Computed values

* ε-cobalt (space group No. 213), Ga in dilute solid solution: r²SCAN solution energy of Ga on the Co site -0.18 eV, solution energy of Ga on the Co site at saturation 0.20 eV, volume change per Ga atom substituting for Co 3.5 Å³